First-principles data

rigid-ion Morse (force field) predicts that cubic pyrochlore scandium pyrogermanate has a V/N of 10.4 Å^3/atom.
rev-vdW-DF2 gives B3PN2 (Cmcm, orthorhombic) a V/N of 11.0 Å^3/atom.
DFT (PBEsol) gives Ga6Pt2Ni2La (Amm2, orthorhombic) a V/N of 15.9 Å^3/atom.
r²SCAN+rVV10 predicts that PdMgSrSi2 (I-4m2, tetragonal) has a V/N of 19.6 Å^3/atom.
EAM (force field) predicts that Ni3Co4Fe (Pm, monoclinic) has a V/N of 11.1 Å^3/atom.
DFT (PBEsol) gives Cd6S2Se3Te (P31m) a V/N of 27.8 Å^3/atom.
PET-OMat-S (machine-learned potential) predicts that Ir8RhTi3 (P2/m, monoclinic) has a V/N of 14.5 Å^3/atom.
HSE06 hybrid DFT gives LaYMg2Cd4 (P4/mmm) a V/N of 24.5 Å^3/atom.